Computed values

Q: What does r2SCAN give for As6 Ca3 Hf2 Y1 in C2/m?
A: The CIELAB lightness is 70, the CIELAB a* is -6, the color parameter b* is 11 and the CIELAB chroma is 13.

Task: estimate the r2SCAN result for Ni6 Sc5 Zr1 in Cmmm.
Answer: CIELAB lightness 67, CIELAB a* 2, color parameter b* -2 and CIELAB chroma 3

Task: estimate the r2SCAN result for Al5 Fe1 La1 in P4/mmm.
Answer: CIELAB lightness 80, CIELAB a* 1, color parameter b* 3 and CIELAB chroma 4

Q: What does r2SCAN give for Ag1 Al1 Ga2 in R3m?
A: The CIELAB lightness is 94, the CIELAB a* is 0.00, the color parameter b* is 0.00 and the CIELAB chroma is 1.

Q: What does r2SCAN give for Cu2 Ni2 Ti1 in Immm?
A: The CIELAB lightness is 79, the CIELAB a* is -1, the color parameter b* is -2 and the CIELAB chroma is 2.

Q: What does r2SCAN give for SrAu2In6 in P4/mmm?
A: The CIELAB lightness is 92, the CIELAB a* is 0.00, the color parameter b* is 1 and the CIELAB chroma is 1.

Q: What does r2SCAN give for LaPdAuSn in P63mc?
A: The CIELAB lightness is 70, the CIELAB a* is 3, the color parameter b* is 5 and the CIELAB chroma is 6.

Task: estimate the r2SCAN result for Fe2CoGe in F-43m.
Answer: CIELAB lightness 82, CIELAB a* -5, color parameter b* 8 and CIELAB chroma 10